Formula & Symmetry & System & Method & Remark & Result \\
\hline
(101) surface of α-cristobalite SiO2 with 4.9 Q³ silanols/nm² & - & loss peak (mostly the O-H stretch of OH bonded to Si) in the infrared difference spectrum (after less before, reacting groups only, field normal to the surface, 20 cm-1 line width) of the step O-SiMe3* + ZrCp(NMe2)3 → O-Zr(C5H5)(NMe2)2* + SiMe3(NMe2) (earlier: SiMe3(NMe2) binds at O-H and loses NMe2 as HNMe2), supercell cross-section 1.6 nm² & r2SCAN+rVV10 & such values missed their lab check in r2SCAN+rVV10; the product may have lower forms & ν̃_harm 3783 cm⁻¹ \\
clean Ge(001)-2×1 & - & band of the antisymmetric As-H stretch of AsH2 bonded to Ge (one mode per cell) at the reacting site after the step AsH3(g) → AsH2* + H* (at the two atoms of one dimer (bare Ge and bare Ge)), 2.6 nm² cell & rev-vdW-DF2 & the product may have lower forms & ν̃_harm 2053 cm⁻¹ \\
amorphous InGaZnO4 with a surface OH density of 6.9 nm⁻² & - & band of the skeletal bend at Ga bonded to five O (mixed with the bend of OH bonded to Ga and In; Ga-O stretch of O bonded to two Ga and Zn; one mode per cell) at the reacting site after the step O-GaMe2* + H2O → O-GaMe(OH)* + CH4 (earlier: GaMe3 binds at O-H and loses Me as CH4), supercell cross-section 1.2 nm² & r2SCAN+rVV10 & such values missed their lab check in r2SCAN+rVV10; one small patch, and a learned potential made the glass; the product may have lower forms & ν̃_harm 785 cm⁻¹; harmonic band position after H → D exchange 782 cm⁻¹ \\
cubic Y2O3 & - & Hf–Si complex (Hf_Y–Si_Y), charge 0, C1 symmetry, local vibrational mode: the 2nd highest of 3, mainly a stretch of O-Si & HSE06 at r2SCAN's lattice & its lab check passed, but had no case like this & ν_harm 760 cm⁻¹ \\
hexagonal La2O3 & P-3m1 & Y on La's site next to interstitial O, charge +2, at a 4-fold site of O, C1 symmetry, local vibrational mode: the 2nd highest of 2 & r2SCAN & its lab check passed, but had no case like this; the structure may be metastable in r2SCAN & ν_harm 912 cm⁻¹; ω_harm (¹⁸O substituted for ¹⁶O at both defect O atoms) 886 cm⁻¹ \\
baddeleyite (ZrO2) & - & Ge–Si complex (Ge_Zr–Si_Zr), charge +1, C1 symmetry, local vibrational mode: the highest of 3, mainly a stretch of O-Si & RPBE at r2SCAN's lattice & its lab check passed, but had no case like this & ν_harm 914 cm⁻¹ \\
cubic GaAs & - & N–Se complex (N_As–Se_As), charge +1, Cs symmetry, local vibrational mode: the 2nd highest of 3 & PBEsol at r2SCAN's lattice & - & harmonic vibrational frequency (64-site supercell, single k-point) 446 cm⁻¹ \\
β-Si3N4(0001) with 6.0 NH2/nm² and 6.0 NH/nm² & - & band of the symmetric N-H stretch of weakly hydrogen-bonded NH2 bonded to Si (one mode per cell) at the reacting site after the step N-HfCl3* + N2H4 → N-HfCl2(NHNH2)* + HCl (earlier: HfCl4 binds at N-H and loses Cl as HCl), supercell cross-section 1.5 nm² & rev-vdW-DF2 & such values missed their lab check in r2SCAN+rVV10; the product may have lower forms & ν̃_harm 3412 cm⁻¹ \\
bare Ru(0001) & - & band of the bend of SiH bonded to three Ru (the higher in wavenumber of 2 such; one mode per cell) at the reacting site after the step SiH3(NiPr2) → SiH3* + NiPr2*, 1.0 nm² cell & r2SCAN+rVV10 & such values missed their lab check in r2SCAN+rVV10; the product may have lower forms & ν̃_harm 616 cm⁻¹; harmonic band position after H → D exchange 456 cm⁻¹ \\
polar orthorhombic HfO2 & Pca21 & N–Si complex (N_O–Si_Hf), charge +1, at a 3-fold site of O, C1 symmetry, local vibrational mode: the 2nd highest of 3, mainly a stretch of O-Si & PBEsol at r2SCAN's lattice & its lab check passed, but had no case like this & ν_harm 838 cm⁻¹ \\
zinc-blende GaP & F-43m & O on P's site next to a vacancy of Ga, charge 0, C3v symmetry, local vibrational mode: the 2nd highest of 2, in a phonon gap & PBEsol at r2SCAN's lattice & its lab check passed, but had no case like this & harmonic vibrational frequency (64-site supercell, single k-point) 268 cm⁻¹ \\
clean Mo(110) & - & band of the W-F stretch of F bonded to W (one mode per cell) at the reacting site before the step WF4* → WF3* + F* (earlier: WF6 dissociates at its bond to F, then the fragment gives F to the face), supercell cross-section 1.1 nm² & PBEsol & such values missed their lab check in r2SCAN+rVV10 & ν̃_harm 653 cm⁻¹ \\